Computed values

Task: estimate the GGA-PBEsol result for a neutral C vacancy (VC) (next to 3 Mo, 2 Nb and 1 Ti) in TiMo₂NbC₄ (P-1) (32-site supercell, all Δμ = 0 relative to the elemental phases).
Answer: formation energy -0.46 eV

Q: What does r2SCAN+SOC give for zinc tungstate(0 1 0) (P2₁/c) (d_slab = 9.3 Å)?
A: The surface energy is 0.19 J/m2.